At the DD-PBE0 on HSE06 geometries level, a Li dopant on a Ga site neighboring a Li interstitial defect (Li_Ga–Li_i) in β-gallium oxide in C2/m (charge 0, spin 1/2, on the Ga site with 4 O at a mean 1.84 Å, about C1 symmetry, nucleus: Ga with 4 O at 1.81 to 1.88 Å, 1.88 Å from the atom with the most spin) (remark: a lower, rearranged state exists; the isotropic part lacks core polarization) shows an A_iso(⁶⁹Ga) of -79.2 MHz and a dipolar hyperfine coupling T(⁶⁹Ga) (A∥ = A_iso + 2T) of 1.41 MHz.
At the HSE06 level, a Mn dopant on a Ga site (MnGa) in GaN (gallium nitride) (charge +1, spin 3/2, about Cs symmetry, nucleus: Ga with 4 N at 1.93 to 1.95 Å, 3.23 Å from the atom with the most spin, mean of 2 alike) (remark: the isotropic part lacks core polarization) shows an A_iso(⁶⁹Ga) of 20.3 MHz and a dipolar hyperfine coupling T(⁶⁹Ga) (A∥ = A_iso + 2T) of 1.66 MHz.
According to DD-PBE0 on HSE06 geometries, antisite As on the Ga sublattice neighboring antisite Ga on the As sublattice (AsGa–GaAs) in GaAs (gallium arsenide) (charge -1, spin 1/2, about C3v symmetry, nucleus: Ga with 3 Ga at 2.39 Å and 1 As at 2.49 Å, part of the defect, 4.03 Å from the atom with the most spin) (remark: this charge is never the stable one; the isotropic part lacks core polarization) has an A_iso(⁶⁹Ga) of -15.2 MHz and a dipolar hyperfine coupling T(⁶⁹Ga) (A∥ = A_iso + 2T) of 9.49 MHz.